DFT results

According to r²SCAN, IrRuO4 (space group Cmmm) has an O a-axis RMS displacement at 298 K of 0.065 Å, an RMS atomic displacement (O, b axis, 298 K) of 0.067 Å and a root-mean-square displacement of oxygen along the c axis at 298 K of 0.055 Å.
According to r²SCAN, La3SbO3 (space group C2/m) has an O a-axis RMS displacement at 298 K of 0.101 Å, an RMS atomic displacement (O, b axis, 298 K) of 0.090 Å and a root-mean-square displacement of oxygen along the c axis at 298 K of 0.104 Å.
At the r²SCAN level, GaCoDy3Se7 (space group P63) shows a root-mean-square displacement of dysprosium along the c axis at 298 K of 0.099 Å, a root mean square atomic displacement (Dy, ⊥ c, 298 K) of 0.101 Å, a root-mean-square displacement of cobalt along the c axis at 298 K of 0.108 Å, a root mean square atomic displacement (Co, ⊥ c, 298 K) of 0.109 Å, a root-mean-square displacement of gallium along the c axis at 298 K of 0.085 Å and a root mean square atomic displacement (Ga, ⊥ c, 298 K) of 0.099 Å.
According to r²SCAN, Ba3Al2N4 (space group C2/c) has a N a-axis RMS displacement at 298 K of 0.094 Å, an RMS atomic displacement (N, b axis, 298 K) of 0.086 Å and a root-mean-square displacement of nitrogen along the c axis at 298 K of 0.091 Å.